Task: estimate the DFT (r2SCAN) result for the point defect N(O) (site 6 of 7) in Mo1 O12 W3 in No. 8 (doped with 4.17% nitrogen) (remark: doubtful: the cells may differ in a second way, such as a distortion that only some of them made, so their differences needn't come from the stated change).
Answer: calculated widest DOS gap near the Fermi level EF 0.878 eV and calculated occupied-unoccupied gap 0.878 eV

Q: What does DFT (r2SCAN) give for barium sulfide in No. 194?
A: The unit-cell edge length a is 4.439 Å, the unit-cell edge length c is 7.787 Å, the crystal density is 4.233 g/cm3, the ⟨dNN⟩ is 3.219 Å and the smallest interatomic separation is 3.219 Å.
As measured, BaS (cubic, Fm-3m) has a density of 4.3 g/cm³ (293 K).

Task: estimate the DFT-PBE result for a freestanding sheet of Nb1 Se6 Sn2 in No. 12 (number of layers: 2).
Answer: density of states within about 0.2 eV of the Fermi energy 0.219 states/eV per atom

Q: What does DFT-PBE give for the neutral point defect V(Ga) in CuPt-ordered AlGaAs2 (calculated in a cell of 28 atoms) (remark: doubtful: the moment doesn't fit the electron count, so bands are partly filled on this k-mesh)?
A: The total spin magnetic moment of the cell is 0.778 Bohr magnetons and the maximum atom-resolved spin moment is 0.174 Bohr magnetons.

Q: What does DFT (LDA) give for the point defect Al(Sn) in Si5 Sn1 in No. 12 (1 out of 6)?
A: The unit-cell edge length a is 13.12 Å, the lattice parameter b is 3.897 Å, the unit-cell edge length c is 11.22 Å, the average bond length at the dopant site (4 nearest neighbors) is 2.422 Å and the lattice volume change on a per-atom basis is -1.010 %.

Q: What does MS2 give for Cd1 La1 Li1 P2 in No. 47?
A: The density of states within about 0.4 eV of the Fermi energy is 0.268 states/eV per atom.

Q: What does DFT-PBEsol give for the neutral point defect V(La) in Au1 Ge1 La1 in No. 186 (24-atom supercell, referenced to the pure elements) (remark: doubtful: it includes the strain energy of another functional's geometry)?
A: The energy of formation is 4.9 eV.

Q: What does DFT (r2SCAN) give for the neutral point defect V(Zr) in a sheet of Hf1 Se4 Zr1 (calculated in a cell of 24 atoms)?
A: The vertical height h between the lowest and highest atoms is 3.258 Å.

Task: estimate the r²SCAN+rVV10 result for the point defect S(I) (site 2 of 3) in a sheet of Br5 I3 Mg4 (doped with 11.1% sulfur).
Answer: ionization potential 6.8 eV

Task: estimate the DFT-PBEsol result for Pb3ZrSn2O9 in Cm.
Answer: average volume per atom 14 Å^3/atom

Task: estimate the PET-MAD-S 1.6 (machine-learned potential) result for ZnSiN2 in R3m.
Answer: softest optical mode frequency at q = 0 (negative if unstable) 181.5 cm-1

Task: estimate the SevenNet-0 (machine-learned potential) result for As1 In3 P1 Sb1 in No. 44 (remark: without LO-TO splitting).
Answer: highest Γ-point phonon frequency 274 cm-1

Task: estimate the DFT (LDA) result for In4Ga2AsP2Sb3 in P1.
Answer: ΔE_mix vs. C2 In4Ga2P3Sb3 and C2 In4Ga2As3Sb3 -0.602 meV per atom

Q: What does r²SCAN+D3(BJ)-ATM give for Ba2 K5 Sb3(100) in No. 139 (d_slab = 5.8 Å) (remark: doubtful: it includes the strain energy of another functional's geometry)?
A: The specific surface energy is 0.3 J/m^2.

Task: estimate the DFT-PBEsol result for Cs1 F4 Sc1 in No. 119.
Answer: calculated bandgap energy 6.6 eV

Task: estimate the LAK result for a freestanding sheet of platinum disulfide.
Answer: ionization potential 6.8 eV

Q: What does DFT (r2SCAN) give for the (110) surface of PaSO in F-43m (6.3 Å film)?
A: The ⟨dNN⟩ is 2.411 Å, the slab thickness d between the centres of the outermost atoms is 5.170 Å and the smallest interatomic separation is 2.235 Å.

Task: estimate the DFT-PBE result for Mn1 Nb1 P1(010) in No. 62 (d_slab = 5.4 Å).
Answer: density of states within about 0.2 eV of the Fermi energy 0.869 states/eV per atom, spin polarisation near the Fermi level -6.06 % and maximum atom-resolved spin moment 2.976 Bohr magnetons

Task: estimate the r²SCAN+rVV10 result for a sheet of NbSnS2Se2 in Pm (3 layers).
Answer: density of states within about 0.2 eV of the Fermi energy 0.373 states/eV per atom

Q: What does MACE-MPA-0 (machine-learned potential) give for Al1 Ga1 In1 O6 Sc1 in No. 8?
A: The isotropic aggregate VS is 3.683 km s⁻¹ and the θD^el is 532.2 K.

Task: estimate the PET-MAD-S 1.6 (machine-learned potential) result for Al4 Ga1 In1 N6 in No. 8.
Answer: longitudinal sound speed in the polycrystalline material 8.582 km s⁻¹, isotropic aggregate VS 4.938 km s⁻¹ and θD^el 727.2 K

Task: estimate the PBEsol+D3(BJ) result for zinc-blende indium phosphide(110) (d_slab = 4.2 Å).
Answer: ionization potential 5.4 eV
Experimentally, the (110) surface of InP (F-43m) has an ionisation energy of 5.69 eV ((110) face, photothreshold).

Task: estimate the DFT-PBE result for the (100) surface of LaSbOSe2 in P4/nmm (6.1 Å film).
Answer: specific surface energy 0.7 J/m^2

Q: What does DFT (r2SCAN) give for Ge2 Mo1 Si4 W2 in No. 44?
A: The density of states within about 0.4 eV of the Fermi energy is 0.128 states/eV per atom.

Task: estimate the DFT-PBEsol result for O4 Si1 Sn1 in No. 113.
Answer: average volume per atom 10 Å^3/atom

Q: What does DFT-PBE give for a film, in (110) orientation, of iron (approximately 10 Å thick)?
A: The unit-cell edge length a is 2.829 Å, the lattice parameter b is 4.000 Å and the ⟨dNN⟩ is 2.450 Å.

Task: estimate the DFT-PBEsol result for C1 Nb1 V1(11-20) in No. 156 (d_slab = 4.5 Å).
Answer: specific surface energy 3.3 J/m^2

Task: estimate the DFT-PBE result for the point defect Sn(V) in B2 In1 O6 V1 in No. 148 (1 out of 4).
Answer: unit-cell edge length a 4.809 Å, unit-cell edge length c 15.38 Å, average bond length at the dopant site (6 nearest neighbors) 2.086 Å and lattice volume change on a per-atom basis 2.441 %

Q: What does DFT-PBEsol give for cubic Laves phase HfV2?
A: The density of states within about 0.4 eV of the Fermi energy is 1.908 states/eV per atom.

Q: What does DFT-PBE give for a neutral Ti vacancy in Ti2WMoAl12 in I4/mmm (32-atom cell)?
A: The density of states within about 0.4 eV of the Fermi energy is 0.393 states/eV per atom.

Q: What does DFT (r2SCAN) give for hcp Zn in P63/mmc?
A: The density of states within about 0.4 eV of the Fermi energy is 0.199 states/eV per atom.

Q: What does HSE06@PBE give for tungsten trisulfide in No. 130?
A: The calculated bandgap energy is 1.4 eV.